Within r2SCAN, β-NaFeO2-type magnesium silicon nitride is found to have a largest shear thickness coupling k2 of 8.9 %, a largest clamped film e31f of 1.29 C/m² and a largest harvesting figure of 18.6 GPa.

Within r2SCAN, InAl$_{3}$P$_{4}$ (space group P$\bar{4}$3m) is found to have a largest shear thickness coupling k2 of 0.0 %, a largest clamped film e31f of 0.01 C/m² and a largest harvesting figure of 0 GPa.

Bi$_{2}$MgMnO$_{6}$ (space group R3) was studied in r2SCAN+U and HSE06, where its largest shear thickness coupling k2 equals 28.8 %, its largest clamped film e31f equals 3.65 C/m² and its largest harvesting figure equals 23.2 GPa.

GeSi$_{7}$ (space group P$\bar{4}$3m) was studied in r2SCAN, where its largest shear thickness coupling k2 equals 0.0 %, its largest clamped film e31f equals 0.01 C/m² and its largest harvesting figure equals 0 GPa.